First-principles data

Compound	Space group	Case	Method	G0W0-corrected r2SCAN minimum direct band gap [eV]	Energy of the minimum direct gap above Eg in r²SCAN-based G₀W₀ [eV]
rhombohedral perovskite Cl3CsGe	-	-	G₀W₀@r2SCAN	3.37	0.00
wolframite InNbO4	-	start: r²SCAN	G₀W₀@r2SCAN	5.15	0.11
TlZnMoO4(OH)	Pnma	start: r²SCAN	G₀W₀@r2SCAN	4.94	0.00
Na2ThSb2	P-3m1	start: r²SCAN	G₀W₀@r2SCAN	1.72	0.54